DFT results

Formula; System; Functional; Diagonal element of the isotropic on-site force-constant matrix of Si [eV/Å²]
c-boron nitride; N-site Si (SiN), charge state -1; r²SCAN; 48.8